Simulation summary

Crystal; Symmetry; System; Theory; Remark; Substitution energy E_sub [eV]
orthorhombic RuB2; Pmmn, orthorhombic; Sb_Ru, site fraction 1/8; BEEF-vdW; doubtful: it includes the strain energy of another functional's geometry; 6.38